Relaxed structures from a DFT study of randomly placed Nb atoms on Ta sites in Ta (Im-3m); 6.0 per 100 lattice sites

They can include metastable forms, forms that only their symmetry keeps from distorting, and reference structures, such as a clean host or a free molecule. Many lattices were held, and may come from another functional. Learned potentials proposed many of the starting structures, and made any amorphous part.

A periodic cell (12 Nb and 188 Ta atoms), relaxed in PBEsol with the lattice free:
200
Lattice="-3.28 -6.5473 -13.1 3.27 -13.0749 6.5427 -14.7404 -1.6397 4.9089" pbc="T T T"
Ta -4.923 -8.163 -11.463
Ta -6.554 -9.821 -9.827
Ta -3.283 -9.82 -9.829
Ta -3.274 -6.553 -9.826
Ta -6.563 -6.544 -9.828
Ta -1.652 -14.727 -8.199
Ta -4.924 -11.451 -8.171
Ta -8.194 -11.438 -8.191
Ta -1.645 -11.449 -8.189
Ta -14.743 -8.168 -8.185
Ta -11.471 -8.183 -8.192
Ta -8.192 -8.184 -8.191
Ta -4.922 -8.18 -8.193
Ta -1.647 -8.183 -8.191
Ta -4.92 -4.931 -8.19
Ta -6.557 -16.355 -6.558
Ta -13.113 -13.086 -6.555
Ta -9.827 -13.093 -6.556
Ta -6.56 -13.093 -6.558
Ta -3.28 -13.085 -6.555
Ta -16.386 -9.829 -6.56
Ta -13.111 -9.825 -6.559
Ta -9.829 -9.817 -6.552
Ta -3.28 -6.549 -6.553
Ta -3.289 -16.359 -6.535
Ta -6.555 -9.814 -6.546
Ta -3.281 -9.813 -6.549
Ta -6.552 -6.552 -6.549
Ta -13.104 -6.544 -6.548
Ta -9.834 -6.548 -6.549
Ta -8.215 -17.987 -4.92
Nb -4.926 -17.982 -4.915
Ta -1.628 -17.986 -4.913
Ta -14.749 -14.723 -4.915
Ta -11.47 -14.718 -4.92
Ta -8.195 -14.723 -4.901
Ta -4.924 -14.701 -4.913
Ta -1.648 -14.721 -4.935
Ta -14.744 -11.451 -4.898
Ta -11.468 -11.456 -4.922
Ta -8.192 -11.455 -4.918
Ta -4.919 -11.457 -4.914
Ta -1.646 -11.451 -4.918
Ta -14.744 -8.187 -4.919
Ta -11.476 -8.203 -4.924
Ta -8.191 -8.179 -4.918
Ta -4.912 -8.179 -4.908
Ta -1.641 -8.175 -4.915
Ta -8.169 -4.905 -4.92
Ta -4.916 -4.909 -4.912
Ta -1.643 -4.906 -4.934
Ta -9.841 -19.628 -3.287
Ta -6.557 -19.624 -3.286
Ta -13.111 -16.359 -3.287
Ta -9.843 -16.358 -3.285
Ta -6.556 -16.36 -3.284
Ta -3.282 -16.35 -3.277
Ta -0.009 -16.342 -3.272
Ta -13.102 -13.087 -3.276
Ta -9.834 -13.084 -3.275
Ta -6.563 -13.079 -3.274
Ta -3.277 -13.087 -3.272
Ta -0.009 -13.085 -3.297
Ta -13.102 -9.816 -3.274
Ta -9.83 -9.816 -3.296
Ta -6.56 -9.81 -3.273
Ta -3.278 -9.816 -3.279
Ta -16.384 -6.551 -3.28
Ta -13.098 -6.549 -3.28
Ta -9.834 -6.544 -3.302
Ta -6.558 -6.548 -3.273
Ta -3.276 -6.538 -3.277
Ta -6.553 -3.272 -3.273
Ta -3.274 -3.272 -3.273
Ta -8.198 -17.992 -1.665
Ta -14.745 -8.182 -1.653
Nb -1.642 -4.906 -1.655
Ta -14.75 -17.99 -1.65
Ta -11.472 -17.991 -1.642
Ta -4.922 -17.987 -1.624
Ta -14.749 -14.725 -1.649
Ta -11.47 -14.728 -1.644
Ta -8.192 -14.728 -1.648
Ta -4.943 -14.724 -1.641
Nb -1.646 -14.714 -1.641
Ta -14.747 -11.454 -1.645
Ta -11.468 -11.449 -1.64
Ta -8.198 -11.445 -1.641
Ta -4.918 -11.449 -1.645
Ta -1.64 -11.434 -1.642
Ta -11.464 -8.179 -1.642
Ta -8.204 -8.174 -1.641
Ta -4.908 -8.172 -1.641
Ta -1.642 -8.188 -1.645
Ta -14.743 -4.91 -1.647
Ta -11.462 -4.914 -1.624
Ta -8.195 -4.908 -1.644
Ta -4.93 -4.907 -1.638
Ta -1.637 -1.616 -1.633
Ta -13.12 -19.622 -0.006
Ta -13.112 -16.356 -0.009
Ta -9.832 -16.358 -0.005
Ta -6.565 -16.358 -0.002
Ta -0.013 -16.362 -0.013
Ta -3.274 -16.344 -0.01
Ta -13.107 -13.088 -0.008
Ta -9.833 -13.099 -0.008
Ta -6.559 -13.076 -0.007
Ta -3.293 -13.083 -0.006
Nb -0.009 -13.08 -0.008
Ta -13.126 -9.808 -0.006
Nb -9.834 -9.826 -0.008
Ta -6.541 -9.808 -0.009
Ta -3.278 -9.815 -0.006
Ta 0 -9.791 -0.025
Ta -13.126 -6.548 -0.006
Nb -9.828 -6.53 -0.007
Ta -6.544 -6.545 -0.006
Ta -3.269 -6.537 -0.001
Ta -0.004 -6.534 -0.002
Ta -9.827 -3.253 -0.002
Ta -6.559 -3.274 -0.002
Ta -3.27 -3.277 0
Ta -0.025 -3.277 -0.002
Ta -11.49 -17.988 1.632
Nb -8.199 -17.987 1.627
Ta -11.471 -14.722 1.629
Ta -8.192 -14.703 1.628
Ta -4.922 -14.719 1.63
Ta -1.639 -14.715 1.647
Ta 1.63 -14.709 1.625
Ta -14.743 -11.453 1.628
Ta -11.474 -11.447 1.627
Ta -8.194 -11.439 1.627
Ta -4.916 -11.447 1.629
Ta -1.638 -11.444 1.632
Ta 1.608 -11.448 1.627
Ta -14.746 -8.173 1.636
Ta -11.463 -8.179 1.626
Ta -8.2 -8.174 1.63
Ta -4.91 -8.17 1.613
Ta -1.639 -8.192 1.637
Ta -14.75 -4.909 1.635
Ta -11.462 -4.912 1.613
Ta -8.191 -4.914 1.638
Ta -4.931 -4.908 1.637
Ta -4.911 -1.659 1.634
Ta -8.188 -1.639 1.641
Nb -1.647 -4.906 1.653
Ta -9.831 -13.076 3.246
Ta -9.826 -16.357 3.265
Ta -6.564 -16.351 3.266
Ta -13.092 -16.344 3.273
Ta -13.105 -13.087 3.263
Ta -6.562 -13.075 3.264
Ta -3.279 -13.08 3.265
Ta -0.006 -13.095 3.287
Ta -13.103 -9.806 3.261
Ta -9.831 -9.814 3.283
Ta -6.558 -9.807 3.267
Ta -3.299 -9.81 3.268
Nb -0.003 -9.81 3.266
Ta -6.556 -6.552 3.27
Ta -13.083 -6.543 3.268
Ta -9.835 -6.541 3.288
Ta -3.276 -6.544 3.273
Ta 0 -6.513 3.265
Ta -13.103 -3.284 3.274
Ta -9.834 -3.274 3.271
Ta -6.558 -3.272 3.271
Ta -11.446 -14.711 4.906
Ta -8.2 -14.712 4.902
Ta -4.919 -14.712 4.9
Ta -1.643 -14.718 4.913
Ta -11.473 -11.452 4.909
Ta -4.917 -11.461 4.905
Ta -8.194 -11.446 4.907
Ta -1.644 -11.437 4.888
Ta 1.632 -11.438 4.906
Ta -11.472 -8.198 4.911
Ta -8.206 -8.174 4.909
Nb -4.913 -8.174 4.908
Ta -1.619 -8.176 4.904
Nb -11.467 -4.903 4.909
Ta -8.17 -4.908 4.909
Ta -14.739 -1.638 4.908
Ta -9.836 -16.371 6.544
Nb -9.83 -13.081 6.541
Ta -6.542 -13.083 6.54
Ta -3.276 -13.073 6.545
Ta -0.013 -13.066 6.546
Ta -13.112 -9.812 6.546
Ta -9.831 -9.796 6.544
Ta -6.554 -9.807 6.537
Ta -13.083 -6.537 6.54
Ta -11.467 -14.714 8.176
Ta -8.201 -14.713 8.179
Ta -11.453 -11.455 8.17
Ta -8.194 -11.444 8.173
Ta -9.833 -13.079 9.833

A periodic cell (12 Nb and 188 Ta atoms), relaxed in PBEsol with the lattice free:
200
Lattice="-0.0096 -6.5418 -13.1051 -13.1001 -6.5354 3.2634 -6.5636 13.0831 -6.5569" pbc="T T T"
Ta -8.19 4.913 -18.026
Ta -19.668 0.008 -16.389
Nb -13.121 0.002 -16.377
Ta -6.573 0.006 -16.384
Ta -3.292 0.003 -16.381
Ta -13.114 3.3 -16.396
Ta -9.854 3.276 -16.398
Ta -6.568 3.273 -16.384
Ta -6.571 6.542 -16.385
Ta -18.033 -1.629 -14.757
Ta -14.759 -1.625 -14.763
Ta -11.487 -1.63 -14.754
Ta -14.752 1.641 -14.764
Ta -11.484 1.638 -14.755
Ta -8.21 1.645 -14.751
Ta -8.204 -1.633 -14.747
Ta -4.928 -1.616 -14.748
Ta -18.03 1.645 -14.739
Ta -4.929 1.636 -14.749
Ta -11.48 4.911 -14.731
Ta -8.208 4.912 -14.747
Ta -4.931 4.908 -14.742
Ta -9.863 -6.537 -13.101
Ta -16.389 -3.261 -13.123
Ta -13.12 -3.266 -13.122
Ta -9.844 -3.264 -13.116
Ta -6.567 -3.256 -13.118
Ta -3.288 -3.274 -13.114
Ta -16.388 0.003 -13.121
Ta -13.12 0.003 -13.099
Ta -9.845 0.004 -13.113
Ta -6.567 0.005 -13.11
Ta -3.287 0.003 -13.106
Ta -16.387 3.274 -13.121
Ta -13.12 3.27 -13.115
Ta -9.847 3.269 -13.115
Ta -6.571 3.268 -13.114
Ta -9.845 6.546 -13.109
Ta -6.57 6.548 -13.105
Ta -6.568 9.811 -13.103
Ta -14.75 -8.172 -11.479
Ta -11.474 -8.154 -11.454
Ta -8.212 -8.164 -11.48
Nb -4.921 -8.161 -11.474
Ta -14.751 -4.903 -11.484
Ta -11.482 -4.9 -11.476
Ta -8.195 -4.908 -11.482
Ta -4.926 -4.889 -11.459
Ta -1.647 -4.905 -11.469
Ta -14.758 -1.631 -11.477
Ta -11.478 -1.636 -11.476
Ta -8.2 -1.634 -11.478
Ta -4.924 -1.635 -11.475
Ta -1.646 -1.642 -11.476
Ta -18.029 1.642 -11.499
Ta -14.759 1.641 -11.474
Ta -11.479 1.638 -11.474
Ta -8.202 1.64 -11.472
Ta -4.927 1.637 -11.468
Ta -14.76 4.904 -11.476
Ta -11.482 4.905 -11.478
Ta -8.202 4.906 -11.473
Ta -4.931 4.886 -11.49
Ta -8.224 8.176 -11.467
Ta -13.116 6.546 -9.855
Ta -13.105 -9.811 -9.844
Ta -9.828 -9.815 -9.848
Ta -13.116 -6.532 -9.834
Ta -9.832 -6.532 -9.835
Ta -6.556 -6.541 -9.816
Ta -3.286 -6.541 -9.833
Ta -16.388 -3.27 -9.848
Ta -13.114 -3.267 -9.84
Ta -9.833 -3.271 -9.843
Ta -6.563 -3.268 -9.836
Ta -3.283 -3.269 -9.833
Ta -16.395 0.007 -9.84
Ta -13.115 -0.001 -9.844
Ta -9.837 0.002 -9.839
Ta -6.563 -0.001 -9.838
Ta -3.282 -0.002 -9.836
Ta -16.394 3.278 -9.832
Ta -13.116 3.274 -9.836
Ta -9.845 3.274 -9.835
Ta -6.564 3.272 -9.831
Ta -3.29 3.271 -9.829
Ta -9.846 6.525 -9.834
Ta -6.562 6.542 -9.834
Ta -6.548 9.789 -9.841
Ta -11.469 -8.175 -8.204
Ta -8.197 -8.175 -8.198
Ta -14.752 -4.898 -8.201
Ta -11.471 -4.901 -8.199
Ta -8.194 -4.903 -8.197
Ta -4.921 -4.901 -8.195
Ta -1.644 -4.909 -8.193
Ta -14.756 -1.631 -8.203
Ta -11.473 -1.636 -8.203
Ta -8.195 -1.635 -8.203
Ta -4.921 -1.632 -8.198
Ta -1.642 -1.639 -8.194
Nb -18.027 1.637 -8.208
Ta -14.739 1.632 -8.2
Ta -11.478 1.634 -8.203
Ta -8.199 1.639 -8.2
Ta -4.923 1.617 -8.196
Ta -18.032 4.934 -8.204
Ta -14.751 4.909 -8.197
Ta -11.479 4.908 -8.197
Ta -8.214 4.906 -8.199
Nb -4.929 4.906 -8.196
Ta -11.474 8.183 -8.199
Ta -8.204 8.181 -8.197
Ta -13.109 -9.805 -6.565
Ta -13.108 -6.537 -6.564
Ta -9.831 -6.538 -6.562
Ta -6.556 -6.533 -6.551
Ta -13.106 -3.266 -6.567
Ta -9.829 -3.267 -6.562
Ta -6.559 -3.263 -6.554
Ta -3.278 -3.264 -6.57
Ta -16.397 0 -6.568
Ta -13.108 0.001 -6.566
Ta -9.832 0.002 -6.581
Ta -6.561 -0.004 -6.556
Ta -3.276 -0.002 -6.556
Ta -16.386 3.276 -6.568
Ta -13.109 3.253 -6.556
Ta -9.843 3.272 -6.555
Ta -6.564 3.272 -6.561
Ta -3.286 3.271 -6.56
Ta -16.386 6.549 -6.558
Nb -13.11 6.545 -6.581
Ta -9.82 6.544 -6.559
Ta -6.564 6.539 -6.561
Ta -6.566 9.815 -6.557
Ta -9.84 9.818 -6.538
Ta -11.465 -8.177 -4.926
Ta -14.745 -4.893 -4.929
Ta -11.467 -4.9 -4.925
Ta -8.197 -4.9 -4.921
Ta -4.913 -4.898 -4.917
Ta -14.734 -1.632 -4.932
Ta -11.466 -1.631 -4.94
Ta -8.201 -1.625 -4.916
Ta -4.913 -1.637 -4.919
Ta -1.641 -1.631 -4.907
Ta -14.755 1.627 -4.928
Ta -11.466 1.627 -4.92
Ta -8.2 1.637 -4.921
Ta -4.921 1.645 -4.945
Ta -18.023 1.655 -4.911
Ta -18.03 4.892 -4.936
Ta -14.746 4.912 -4.929
Ta -11.479 4.914 -4.924
Ta -8.189 4.902 -4.92
Ta -4.924 4.904 -4.898
Ta -14.726 8.181 -4.927
Ta -11.479 8.157 -4.921
Ta -8.193 8.18 -4.921
Ta -4.922 8.176 -4.921
Ta -13.113 -6.541 -3.311
Ta -9.824 -6.538 -3.285
Ta -13.101 -3.261 -3.286
Ta -9.826 -3.282 -3.271
Ta -6.575 -3.268 -3.282
Nb -3.281 -3.268 -3.275
Ta -16.391 -0.003 -3.294
Ta -13.124 -0.002 -3.283
Nb -9.834 0 -3.282
Ta -6.532 0.009 -3.301
Ta -3.3 0.025 -3.279
Ta -16.381 3.283 -3.294
Ta -13.112 3.255 -3.292
Ta -9.837 3.293 -3.286
Ta -6.56 3.264 -3.275
Ta -3.287 3.263 -3.272
Ta -9.817 6.542 -3.283
Ta -16.407 6.551 -3.299
Ta -14.739 -4.894 -1.654
Ta -11.473 -4.924 -1.664
Ta -4.913 -1.651 -1.659
Ta -1.635 -1.636 -1.65
Ta -14.753 1.634 -1.654
Ta -11.469 1.654 -1.652
Ta -8.186 -4.902 -1.637
Ta -14.769 -1.638 -1.647
Nb -11.467 -1.631 -1.65
Ta -8.174 -1.621 -1.638
Ta -8.213 1.628 -1.644
Nb -4.92 1.638 -1.634
Ta -1.631 1.638 -1.645
Nb -13.106 -6.534 -0.012
Ta -9.829 -3.27 -0.008
Ta -6.544 -3.261 -0.003
Ta -13.093 -3.242 -0.016
Ta -13.105 0.002 -0.018
Nb -6.546 0.004 -0.009
Ta -3.258 0 -0.007
Nb -11.467 -4.898 1.624

A periodic cell (12 Nb and 188 Ta atoms), relaxed in PBEsol with the lattice free:
200
Lattice="0.0022 -6.529 13.0905 -0.0019 -13.0796 -6.5559 16.3847 0.0008 0.0031" pbc="T T T"
Ta 3.274 -13.076 -6.552
Ta 14.74 -11.46 -4.92
Ta 1.619 -11.443 -4.92
Nb 4.914 -11.443 -4.919
Ta 8.212 -11.438 -4.902
Ta 11.469 -11.437 -4.92
Ta -0.002 -13.08 -3.282
Ta 3.279 -13.073 -3.285
Ta 6.553 -13.077 -3.288
Ta 9.835 -13.078 -3.28
Ta 13.1 -13.083 -3.284
Ta 3.278 -9.811 -3.283
Ta 6.55 -9.811 -3.279
Ta 9.831 -9.806 -3.274
Ta 13.109 -9.803 -3.285
Ta 16.381 -9.82 -3.285
Ta 3.296 -6.539 -3.272
Ta 6.558 -6.535 -3.271
Ta 9.824 -6.537 -3.269
Ta 14.743 -11.439 -1.658
Ta 1.639 -14.702 -1.646
Ta 4.916 -14.706 -1.647
Ta 8.188 -14.705 -1.648
Ta 11.47 -14.704 -1.639
Ta 14.745 -14.71 -1.643
Ta 1.633 -11.436 -1.644
Ta 4.914 -11.443 -1.629
Ta 8.191 -11.443 -1.647
Ta 11.477 -11.434 -1.642
Ta 1.628 -8.177 -1.649
Ta 4.917 -8.177 -1.644
Ta 8.188 -8.176 -1.644
Ta 11.477 -8.175 -1.641
Ta 14.75 -8.167 -1.643
Ta 1.628 -4.915 -1.644
Ta 4.915 -4.904 -1.638
Ta 8.194 -4.9 -1.631
Ta 11.47 -4.907 -1.632
Ta 14.752 -4.913 -1.624
Ta -0.001 -13.075 -0.01
Ta 3.28 -13.074 -0.006
Ta 6.555 -13.076 -0.004
Ta 9.825 -13.07 -0.006
Ta 13.109 -13.073 -0.009
Ta -0.001 -9.804 -0.001
Ta 3.276 -9.801 -0.008
Ta 6.552 -9.804 -0.019
Ta 9.827 -9.806 -0.005
Ta 13.115 -9.804 -0.003
Ta 9.827 -6.559 0.001
Ta 0.003 -6.544 0.021
Ta 3.277 -6.544 -0.02
Ta 6.553 -6.539 0.002
Ta 13.107 -6.538 0.004
Ta 0.007 -3.273 0
Ta 3.27 -3.278 -0.004
Ta 6.533 -3.273 0.003
Nb 9.831 -3.27 0.002
Ta 13.126 -3.27 -0.003
Ta 0 -0.004 -0.003
Ta 13.108 -0.008 0.002
Ta 1.636 -14.705 1.626
Ta 4.917 -14.716 1.628
Ta 8.194 -14.714 1.63
Ta 11.468 -14.706 1.616
Ta 14.745 -14.727 1.63
Nb 14.742 -11.458 1.618
Ta 1.651 -11.442 1.626
Ta 4.919 -11.438 1.629
Ta 8.191 -11.44 1.636
Ta 11.456 -11.441 1.632
Ta 1.655 -8.176 1.64
Ta 4.915 -8.171 1.639
Ta 8.189 -8.177 1.637
Ta 11.46 -8.176 1.637
Nb 14.743 -8.16 1.638
Ta 1.643 -4.908 1.642
Ta 4.908 -4.905 1.638
Ta 8.198 -4.895 1.631
Ta 11.467 -4.9 1.633
Ta 14.746 -4.883 1.639
Ta 1.641 -1.631 1.635
Ta 4.916 -1.644 1.632
Ta 8.194 -1.63 1.633
Ta 11.463 -1.634 1.631
Ta 14.749 -1.634 1.64
Ta 0.007 -16.349 3.258
Ta 3.272 -16.339 3.26
Ta 6.556 -16.346 3.265
Ta 9.832 -16.34 3.271
Ta 13.102 -16.341 3.264
Ta 0 -13.07 3.261
Ta 3.282 -13.074 3.265
Ta 6.55 -13.09 3.263
Ta 9.829 -13.076 3.268
Ta 13.107 -13.072 3.266
Ta 3.263 -9.823 3.271
Nb 6.551 -9.8 3.27
Ta 9.844 -9.803 3.27
Ta 13.116 -9.806 3.266
Ta 16.38 -9.807 3.269
Nb 3.279 -6.538 3.274
Ta 6.576 -6.514 3.267
Ta 9.83 -6.534 3.27
Ta 13.105 -6.531 3.268
Ta 16.367 -6.537 3.271
Ta 0.006 -3.265 3.275
Ta 6.555 -3.268 3.271
Ta 9.832 -3.263 3.289
Ta 13.103 -3.262 3.274
Ta 3.276 -3.249 3.274
Ta 1.637 -17.972 4.904
Ta 4.896 -17.976 4.883
Nb 8.191 -17.971 4.902
Ta 11.493 -17.987 4.902
Ta 14.745 -17.97 4.904
Ta 1.634 -14.703 4.903
Ta 4.915 -14.713 4.905
Ta 8.172 -14.693 4.906
Nb 11.476 -14.696 4.903
Ta 14.765 -14.722 4.882
Ta 1.647 -11.439 4.906
Ta 4.92 -11.433 4.902
Ta 8.189 -11.435 4.9
Ta 11.462 -11.42 4.906
Nb 14.743 -11.438 4.905
Ta 1.63 -8.175 4.905
Ta 4.916 -8.167 4.901
Ta 8.191 -8.171 4.904
Ta 11.482 -8.177 4.908
Ta 14.744 -8.153 4.929
Ta 1.641 -4.907 4.902
Ta 4.912 -4.902 4.906
Ta 8.196 -4.897 4.913
Ta 11.472 -4.903 4.907
Ta 14.745 -4.899 4.909
Ta 6.556 -19.602 6.536
Ta 9.83 -19.589 6.532
Ta -0.001 -16.335 6.541
Ta 3.275 -16.338 6.543
Ta 6.552 -16.348 6.54
Ta 9.834 -16.336 6.529
Ta 13.111 -16.328 6.54
Ta 3.283 -13.066 6.536
Ta 6.553 -13.063 6.539
Ta 9.826 -13.069 6.533
Ta 13.113 -13.07 6.542
Ta 16.379 -13.066 6.527
Ta 0 -9.807 6.543
Ta 3.28 -9.799 6.543
Ta 9.825 -9.796 6.544
Ta 0.006 -6.528 6.543
Ta 6.553 -6.535 6.54
Ta 9.832 -6.537 6.541
Ta 13.103 -6.527 6.549
Ta 0.007 -3.268 6.538
Ta 3.278 -3.267 6.543
Ta 6.551 -3.266 6.541
Ta 9.832 -3.263 6.543
Ta 13.107 -3.267 6.544
Ta 6.552 -9.795 6.557
Ta 13.114 -9.808 6.552
Ta 3.28 -6.539 6.557
Ta 1.653 -14.695 8.174
Ta 4.922 -14.69 8.171
Ta 8.192 -14.706 8.172
Ta 11.451 -14.699 8.185
Nb 14.745 -14.711 8.177
Ta 1.653 -11.44 8.179
Ta 4.919 -11.433 8.18
Ta 8.194 -11.437 8.177
Ta 11.452 -11.438 8.174
Nb 14.746 -11.423 8.196
Ta 1.636 -8.172 8.177
Ta 4.92 -8.163 8.188
Ta 8.194 -8.159 8.184
Ta 11.472 -8.167 8.181
Ta 14.746 -8.148 8.179
Ta 1.641 -4.897 8.179
Ta 4.92 -4.899 8.185
Ta 8.197 -4.896 8.168
Ta 11.466 -4.896 8.187
Ta 14.745 -4.895 8.185
Ta 13.092 -13.062 9.813
Nb 16.383 -13.067 9.812
Ta 0.001 -9.785 9.816
Ta 3.277 -9.801 9.819
Ta 6.556 -9.798 9.818
Ta 9.831 -9.801 9.801
Ta 13.11 -9.804 9.82
Ta 0.003 -6.531 9.819
Ta 3.274 -6.534 9.814
Ta 6.564 -6.53 9.825
Ta 9.83 -6.531 9.824
Ta 13.107 -6.535 9.822
Ta 1.641 -8.165 11.455
Ta 4.915 -8.159 11.456
Ta 8.194 -8.182 11.463
Ta 11.47 -8.169 11.454
Ta 14.751 -8.165 11.453
